Simulation summary

| crystal | space group | case | method | remark | substitution energy [eV] |
|---|---|---|---|---|---|
| Ti5Mo3N4 | Pmm2 | W substituting for Mo (site 1 of 3), 1 in 6 | PBEsol | - | 0.30 |
| rhombohedral Ca2BiSbO6 | R-3 | tin-for-antimony substitution, 1 in 4 | r²SCAN | doubtful | 0.91 |
| trigonal InSnSb | P3m1 | lead-for-indium substitution, 1 in 9 | OFR2 | doubtful: it includes the strain energy of another functional's geometry | 0.27 |
| Mn3Fe6PdNi2 | P4mm | Ge substituting for Ni (next to 8 Fe and 4 Mn), 1 in 8 | r²SCAN | - | -0.53 |
| trigonal Ba3ZrFe2O9 | P-3m1 | calcium-for-barium substitution (site 2 of 2), 1 in 9 | HSE06 | doubtful: the cells may differ in a second way, such as a distortion that only some of them made, so their differences needn't come from the stated change | -0.15 |
| GaAl3N4 | Cc | As substituting for N (site 4 of 4), 1 in 16 | MACE-MPA-0 (machine-learned potential) | - | 4.78 |
| BaPd4Bi2 | P42/mnm | In substituting for Bi, 1 in 8 | HSE06 | - | -0.12 |
| trigonal Hf3Zr3ZnBi2 | P31m | silicon-for-bismuth substitution, 1 in 12 | HSE06 | - | -0.56 |
| tetragonal CsCaHF2 | P4/mmm | strontium-for-cesium substitution, 1 in 8 | LDA | doubtful: it includes the strain energy of another functional's geometry | 1.58 |
| orthorhombic Cu2SiS3 | Cmc21 | antimony-for-copper substitution, 1 in 12 | rev-vdW-DF2 | doubtful: it includes the strain energy of another functional's geometry | 2.65 |
| MgZn4O5 | Immm | Cd substituting for Zn (site 1 of 2), 1 in 20 | r²SCAN | - | 1.17 |
| Mo4Se3Te5 | Pm | Sb substituting for Se (site 1 of 3), 1 in 6 | rev-vdW-DF2 | doubtful | 1.65 |
| tetragonal Cu9SbAs2S12 | I-42m | germanium-for-arsenic substitution, 1 in 4 | PET-OMat-S (machine-learned potential) | - | -1.13 |
| Cd3HgTe4 | Amm2 | Se substituting for Te (next to 4 Cd), 1 in 16 | r²SCAN | - | -0.31 |
| SnSe2 | - | P substituting for Se in a sheet, 1 in 24 | PBEsol | - | 1.94 |
| monoclinic Mg3ZnO4 | Cm | gold-for-magnesium substitution (site 1 of 3), 1 in 12 | PBEsol | - | 7.25 |
| TiNbMoAl | P4mm | Si substituting for Al, 1 in 8 | r²SCAN | - | -0.31 |
| CuRhGe | P-62m | Al substituting for Ge (next to 6 Cu and 3 Rh), 1 in 9 | AM05 | doubtful: it includes the strain energy of another functional's geometry | -0.39 |
| triclinic CaAu10Ag2 | P-1 | zinc-for-silver substitution, 1 in 4 | PET-MAD-S 1.6 (machine-learned potential) | - | -0.67 |
| Pt2Ni12Ge7 | P-6 | Si substituting for Ge (site 1 of 3), 1 in 14 | r²SCAN | - | -0.70 |
| triclinic In3GaPAs3 | P1 | antimony-for-arsenic substitution (next to 4 In), 1 in 12 | r²SCAN | - | 0.66 |
| trigonal WSnS4 | P-3m1 | chlorine-for-sulfur substitution (site 3 of 4), 1 in 24 | r²SCAN+rVV10 | - | 1.16 |
| tetragonal FePtCu2 | I-4m2 | zinc-for-platinum substitution, 1 in 8 | MACE-MPA-0 (machine-learned potential) | - | 0.72 |
| orthorhombic magnesium orthosilicate | Cmc21 | carbon-for-oxygen substitution (site 1 of 4), 1 in 24 | SevenNet-l3i5+D3(BJ) (machine-learned potential) | - | 8.11 |